First-principles data

r2SCAN+rVV10 run on (100) ReSeS surface (space group P-1) finished: IP = 5.51 eV
r²SCAN run on KNdF4 (space group Pnma), (001) surface (remark: 4f levels left out) finished: IP = 6.87 eV
r²SCAN run on BaTiS3 (space group Cmc21), (010) surface finished: IP = 4.45 eV
r2SCAN+rVV10 run on silver mercury tin telluride (Ag2HgSnTe4) (space group I-42m), (001)-oriented surface finished: IP = 5.13 eV
r²SCAN run on Ba4HfIr2O12 (space group R-3m), (0001) surface finished: IP = 4.21 eV
r2SCAN+rVV10 run on (11-20) BiIn5Sb3As surface (space group R3m) finished: IP = 4.78 eV
r²SCAN run on calcium palladium fluoride (CaPdF4) (space group I4/mcm), (100)-oriented surface finished: IP = 6.94 eV
r²SCAN run on SrCO3 (space group P63/mmc), (11-22) surface finished: IP = 5.20 eV
r2SCAN+rVV10 run on (001) SiO2 surface (space group P2) finished: IP = 8.64 eV; vs lab value: SiO2 (amorphous): ionisation energy = 9.4 eV
r²SCAN run on (001) Fe2Sr3O5F2 surface (space group I4/mmm) finished: IP = 3.36 eV
r²SCAN run on barium strontium oxide (BaSr2O3) (space group P-3m1), (10-12)-oriented surface finished: IP = 3.56 eV
r²SCAN run on (001) TiFeLa2PN3 surface (space group P4/nmm) finished: IP = 2.97 eV